Simulation summary

formula  space group  method  result
trigonal Sm₂O₂S  #164  r2SCAN  root-mean-square displacement of samarium along the c axis at 298 K 0.064 Å; u_rms of Sm perpendicular to c at 298 K 0.064 Å; root-mean-square displacement of oxygen along the c axis at 298 K 0.075 Å; u_rms of O perpendicular to c at 298 K 0.076 Å; root-mean-square displacement of sulfur along the c axis at 298 K 0.071 Å; u_rms of S perpendicular to c at 298 K 0.078 Å
rhombohedral SrGeF  #166  r2SCAN  root-mean-square displacement of strontium along the c axis at 298 K 0.097 Å; u_rms of Sr perpendicular to c at 298 K 0.092 Å; root-mean-square displacement of germanium along the c axis at 298 K 0.089 Å; u_rms of Ge perpendicular to c at 298 K 0.086 Å; root-mean-square displacement of fluorine along the c axis at 298 K 0.102 Å; u_rms of F perpendicular to c at 298 K 0.110 Å
monoclinic Nb₂MoO₆  #13  r2SCAN+U  root-mean-square displacement of niobium atoms along a at 298 K 0.079 Å; rms vibrational amplitude of Nb in the b direction at 298 K 0.059 Å; root-mean-square displacement of niobium along the c axis at 298 K 0.062 Å; root-mean-square displacement of molybdenum atoms along a at 298 K 0.056 Å; rms vibrational amplitude of Mo in the b direction at 298 K 0.056 Å; root-mean-square displacement of molybdenum along the c axis at 298 K 0.058 Å
M'-type YTaO₄  -  r2SCAN  root-mean-square displacement of yttrium atoms along a at 298 K 0.062 Å; rms vibrational amplitude of Y in the b direction at 298 K 0.065 Å; root-mean-square displacement of yttrium along the c axis at 298 K 0.062 Å; root-mean-square displacement of tantalum atoms along a at 298 K 0.056 Å; rms vibrational amplitude of Ta in the b direction at 298 K 0.059 Å; root-mean-square displacement of tantalum along the c axis at 298 K 0.052 Å
monoclinic LaVO₃  -  r2SCAN+U  root-mean-square displacement of lanthanum atoms along a at 298 K 0.072 Å; rms vibrational amplitude of La in the b direction at 298 K 0.079 Å; root-mean-square displacement of lanthanum along the c axis at 298 K 0.071 Å; root-mean-square displacement of vanadium atoms along a at 298 K 0.059 Å; rms vibrational amplitude of V in the b direction at 298 K 0.063 Å; root-mean-square displacement of vanadium along the c axis at 298 K 0.057 Å
triclinic Ca₂TiSnSi₂O₁₀  #2  r2SCAN  root-mean-square displacement of tin atoms along a at 298 K 0.063 Å; rms vibrational amplitude of Sn in the b direction at 298 K 0.060 Å; root-mean-square displacement of tin along the c axis at 298 K 0.056 Å; root-mean-square displacement of silicon atoms along a at 298 K 0.060 Å; rms vibrational amplitude of Si in the b direction at 298 K 0.057 Å; root-mean-square displacement of silicon along the c axis at 298 K 0.067 Å
monoclinic BiSe₂  #12  r2SCAN+rVV10  root-mean-square displacement of bismuth atoms along a at 298 K 0.123 Å; rms vibrational amplitude of Bi in the b direction at 298 K 0.130 Å; root-mean-square displacement of bismuth along the c axis at 298 K 0.131 Å; root-mean-square displacement of selenium atoms along a at 298 K 0.109 Å; rms vibrational amplitude of Se in the b direction at 298 K 0.125 Å; root-mean-square displacement of selenium along the c axis at 298 K 0.116 Å
Zr3Pd4Bi4  I-42m  r2SCAN  root-mean-square displacement of zirconium along the c axis at 298 K 0.076 Å; u_rms of Zr perpendicular to c at 298 K 0.076 Å; root-mean-square displacement of palladium along the c axis at 298 K 0.084 Å; u_rms of Pd perpendicular to c at 298 K 0.083 Å; root-mean-square displacement of bismuth along the c axis at 298 K 0.082 Å; u_rms of Bi perpendicular to c at 298 K 0.083 Å
monoclinic RbGdW₂O₈  #15  r2SCAN  root-mean-square displacement of tungsten atoms along a at 298 K 0.067 Å; rms vibrational amplitude of W in the b direction at 298 K 0.065 Å; root-mean-square displacement of tungsten along the c axis at 298 K 0.065 Å; root-mean-square displacement of oxygen atoms along a at 298 K 0.092 Å; rms vibrational amplitude of O in the b direction at 298 K 0.088 Å; root-mean-square displacement of oxygen along the c axis at 298 K 0.089 Å
triclinic ZnC₆H₂O₄N₂·2H₂O  #2  r2SCAN+rVV10  root-mean-square displacement of hydrogen atoms along a at 298 K 0.174 Å; rms vibrational amplitude of H in the b direction at 298 K 0.163 Å; root-mean-square displacement of hydrogen along the c axis at 298 K 0.162 Å
monoclinic CaMn₂Bi₂  #11  r2SCAN  root-mean-square displacement of calcium atoms along a at 298 K 0.119 Å; rms vibrational amplitude of Ca in the b direction at 298 K 0.134 Å; root-mean-square displacement of calcium along the c axis at 298 K 0.129 Å; root-mean-square displacement of manganese atoms along a at 298 K 0.128 Å; rms vibrational amplitude of Mn in the b direction at 298 K 0.136 Å; root-mean-square displacement of manganese along the c axis at 298 K 0.130 Å
tetragonal Ba₅Sm₈Mn₄O₂₁  #87  r2SCAN+U  root-mean-square displacement of barium along the c axis at 298 K 0.094 Å; u_rms of Ba perpendicular to c at 298 K 0.094 Å; root-mean-square displacement of samarium along the c axis at 298 K 0.064 Å; u_rms of Sm perpendicular to c at 298 K 0.065 Å; root-mean-square displacement of manganese along the c axis at 298 K 0.072 Å; u_rms of Mn perpendicular to c at 298 K 0.075 Å
tetragonal PrNi₂B₂C  #139  r2SCAN  root-mean-square displacement of praseodymium along the c axis at 298 K 0.078 Å; u_rms of Pr perpendicular to c at 298 K 0.060 Å; root-mean-square displacement of nickel along the c axis at 298 K 0.069 Å; u_rms of Ni perpendicular to c at 298 K 0.071 Å; root-mean-square displacement of boron along the c axis at 298 K 0.081 Å; u_rms of B perpendicular to c at 298 K 0.079 Å
monoclinic CuAl₅Te₈  #5  r2SCAN+rVV10  root-mean-square displacement of tellurium atoms along a at 298 K 0.110 Å; rms vibrational amplitude of Te in the b direction at 298 K 0.110 Å; root-mean-square displacement of tellurium along the c axis at 298 K 0.109 Å
monoclinic Ag₃P₁₁  #8  r2SCAN  root-mean-square displacement of silver atoms along a at 298 K 0.129 Å; rms vibrational amplitude of Ag in the b direction at 298 K 0.113 Å; root-mean-square displacement of silver along the c axis at 298 K 0.132 Å; root-mean-square displacement of phosphorus atoms along a at 298 K 0.084 Å; rms vibrational amplitude of P in the b direction at 298 K 0.092 Å; root-mean-square displacement of phosphorus along the c axis at 298 K 0.092 Å
trigonal Ba₂(BO₃)Br  #164  r2SCAN  root-mean-square displacement of barium along the c axis at 298 K 0.102 Å; u_rms of Ba perpendicular to c at 298 K 0.097 Å; root-mean-square displacement of boron along the c axis at 298 K 0.104 Å; u_rms of B perpendicular to c at 298 K 0.086 Å; root-mean-square displacement of oxygen along the c axis at 298 K 0.131 Å; u_rms of O perpendicular to c at 298 K 0.098 Å
rhombohedral Zn₂CoWO₆  #146  r2SCAN+U  root-mean-square displacement of oxygen along the c axis at 298 K 0.091 Å; u_rms of O perpendicular to c at 298 K 0.079 Å
olivine MgMnSiO₄  -  r2SCAN+U  root-mean-square displacement of magnesium atoms along a at 298 K 0.085 Å; rms vibrational amplitude of Mg in the b direction at 298 K 0.071 Å; root-mean-square displacement of magnesium along the c axis at 298 K 0.071 Å; root-mean-square displacement of manganese atoms along a at 298 K 0.072 Å; rms vibrational amplitude of Mn in the b direction at 298 K 0.076 Å; root-mean-square displacement of manganese along the c axis at 298 K 0.081 Å
trigonal KCaUCl₆  #163  r2SCAN+U  root-mean-square displacement of chlorine along the c axis at 298 K 0.229 Å; u_rms of Cl perpendicular to c at 298 K 0.208 Å
orthorhombic ScNbPd₂Sn₂  #31  r2SCAN  root-mean-square displacement of palladium atoms along a at 298 K 0.071 Å; rms vibrational amplitude of Pd in the b direction at 298 K 0.072 Å; root-mean-square displacement of palladium along the c axis at 298 K 0.071 Å; root-mean-square displacement of tin atoms along a at 298 K 0.072 Å; rms vibrational amplitude of Sn in the b direction at 298 K 0.073 Å; root-mean-square displacement of tin along the c axis at 298 K 0.071 Å
monoclinic SrVO₃  #11  r2SCAN+U  root-mean-square displacement of oxygen atoms along a at 298 K 0.103 Å; rms vibrational amplitude of O in the b direction at 298 K 0.083 Å; root-mean-square displacement of oxygen along the c axis at 298 K 0.104 Å
triclinic AuSb₂Xe₂F₁₂  #2  r2SCAN+rVV10  root-mean-square displacement of xenon atoms along a at 298 K 0.192 Å; rms vibrational amplitude of Xe in the b direction at 298 K 0.162 Å; root-mean-square displacement of xenon along the c axis at 298 K 0.153 Å; root-mean-square displacement of fluorine atoms along a at 298 K 0.190 Å; rms vibrational amplitude of F in the b direction at 298 K 0.196 Å; root-mean-square displacement of fluorine along the c axis at 298 K 0.190 Å
orthorhombic NaCdVO₄  #63  r2SCAN  root-mean-square displacement of sodium atoms along a at 298 K 0.219 Å; rms vibrational amplitude of Na in the b direction at 298 K 0.120 Å; root-mean-square displacement of sodium along the c axis at 298 K 0.111 Å; root-mean-square displacement of cadmium atoms along a at 298 K 0.105 Å; rms vibrational amplitude of Cd in the b direction at 298 K 0.089 Å; root-mean-square displacement of cadmium along the c axis at 298 K 0.083 Å
monoclinic La₂CuP₂O  #12  r2SCAN  root-mean-square displacement of lanthanum atoms along a at 298 K 0.077 Å; rms vibrational amplitude of La in the b direction at 298 K 0.073 Å; root-mean-square displacement of lanthanum along the c axis at 298 K 0.075 Å; root-mean-square displacement of copper atoms along a at 298 K 0.087 Å; rms vibrational amplitude of Cu in the b direction at 298 K 0.086 Å; root-mean-square displacement of copper along the c axis at 298 K 0.099 Å